Q: What does mBJ give for KHf2N3 [I4/mmm, #139]?
A: The mBJ-calculated energy gap Eg is 2.68 eV.